With GGA-PBEsol, we obtain for Ta2NbW3Al2 (C2) a density of states within about 0.4 eV of the Fermi level of 0.898 states/eV per atom and an energy of mixing from Ta3W3Al2 and Nb3W3Al2 in the R32 structure of -0.200 meV/atom.
With vdW-DF3-opt2, we obtain for Co4CuSe8 (F-43m) a density of states within about 0.4 eV of the Fermi level of 0.570 states/eV per atom.
With GGA-PBEsol, we obtain for the neutral V_{Ir} defect (site 1 of 3) in Y2MnIr4Si3 (P-4m2) (supercell of 30 atoms) (remark: not the ground state) a density of states within about 0.4 eV of the Fermi level of 0.646 states/eV per atom, a spin polarisation near the Fermi level of -5.76 %, a net spin moment of the cell of 5.336 μB and a largest spin moment on one atom of 2.067 μB.
With GGA-PBEsol, we obtain for Pb substituting for Al in NiCuZnAl (P4mm) (1 in 8) a density of states within about 0.4 eV of the Fermi level of 0.351 states/eV per atom.
With LDA, we obtain for the C_{N} defect in ZrTiN (Pmmn) (1-in-8 replacement) a density of states within about 0.4 eV of the Fermi level of 0.707 states/eV per atom.
With HSEsol, we obtain for Pt3Si (C2/m) a density of states within about 0.4 eV of the Fermi level of 0.196 states/eV per atom.
Calculations on a neutral C interstitial in Hf10In3Sb3 (P-62m) (32-atom cell) with HSE yield a density of states within about 0.4 eV of the Fermi level of 0.441 states/eV per atom.
Calculations on the P_{C} defect (next to 3 Hf and 3 Zr) in Hf2Zr3C2N3 (R3m) (1-in-8 replacement) with GGA-PBEsol yield a density of states within about 0.4 eV of the Fermi level of 0.249 states/eV per atom.
Calculations on the Cd_{Ca} defect in BaCaLa2Rh (P2/m) (1-in-6 replacement) with r²SCAN yield a density of states within about 0.4 eV of the Fermi level of 0.939 states/eV per atom.
With r²SCAN, we obtain for the neutral V_{Cu} defect (6-fold site) in YCu6Ge2 (P4/mmm) (supercell of 36 atoms) a density of states within about 0.4 eV of the Fermi level of 0.317 states/eV per atom.
With r²SCAN, we obtain for HfCu4Zn4 (I4/mmm) a density of states within about 0.4 eV of the Fermi level of 0.314 states/eV per atom.
With r²SCAN, we obtain for a neutral Nb vacancy (site 2 of 2) in ZrNb5N6 (R32) (48-atom cell) a density of states within about 0.4 eV of the Fermi level of 0.272 states/eV per atom.
With GGA-PBEsol, we obtain for the Cu_{Pt} defect (site 2 of 4) in Hf2Pt9Zn (P4/mmm) (1-in-18 replacement) a density of states within about 0.4 eV of the Fermi level of 0.420 states/eV per atom.
Calculations on CaPd2Au4 (I4/mmm) with rev-vdW-DF2 yield a density of states within about 0.4 eV of the Fermi level of 0.379 states/eV per atom.
With r2SCAN+rVV10, we obtain for the neutral C_{i} defect in Mo2CuAl9 (P312) (supercell of 36 atoms) a density of states within about 0.4 eV of the Fermi level of 0.324 states/eV per atom.
Calculations on the neutral Ca_{i} defect in Ca4Mg3 (R-3) (supercell of 28 atoms) with HISS yield a density of states within about 0.4 eV of the Fermi level of 0.655 states/eV per atom.